Crystal, Symmetry, Case, Theory, Remark, Result, observed
Cu2ZnSnSe4, No. 121, -, r2SCAN, -, bulk modulus 64 GPa, -
ScGa3N4, No. 8, -, r2SCAN, -, density 5.31 g/cm³; energy above competing phases 135 meV/atom; cohesive energy 4.86 eV/atom, -
ScBC, No. 63, -, r2SCAN, -, bulk modulus 155 GPa, -
BeSO4, No. 82, -, r2SCAN+rVV10, -, formation energy -2.01 eV/atom, "formation enthalpy -288.05 kcal/mol (α, 298 K)"
NbNi2B2, No. 12, spin-orbit: if heavy, "phonons alone in r2SCAN, at 300 K", -, "phonon-limited resistivity at 300 K 30.91 μΩ cm; mean free path of electrons at 300 K in r2SCAN, with any correction for spin-orbit coupling 5.1 nm", -
Sr3(BO3)2, No. 167, -, r2SCAN, -, bulk modulus 79 GPa, -
SrLaGaO4, No. 63, -, "MPB, on r2SCAN with the gap of HSE06", -, least pitch of two waveguides at 450 nm 795 nm, -
Ca2Pd3, No. 71, -, r2SCAN, -, density 6.34 g/cm³; energy above competing phases 7 meV/atom; cohesive energy 3.99 eV/atom; states at Fermi level 0.31 per eV per atom, -
MnCr2S4, No. 12, -, r2SCAN, -, free path beyond which half of the heat is carried at 300 K by the Boltzmann equation in r2SCAN 24.2 nm; share of the heat-carrying phonons' scattering that is by four-phonon collisions in r2SCAN at 300 K 7.2 %, -
Na2MgCrF7 weberite, -, -, r2SCAN, the magnetic order is undecided, largest atomic moment 2.40 μB; magnetisation 0.26 T; lead of parallel spins over the best other order 0.0 meV per magnetic atom, -
Sc4SbTe3, No. 65, -, r2SCAN+rVV10, -, density 5.62 g/cm³; energy above competing phases 49 meV/atom; cohesive energy 4.65 eV/atom; states at Fermi level 0.61 per eV per atom, -
ZrPt, No. 63, -, r2SCAN, -, density 12.42 g/cm³; energy above competing phases -137 meV/atom; cohesive energy 6.88 eV/atom; states at Fermi level 0.38 per eV per atom, -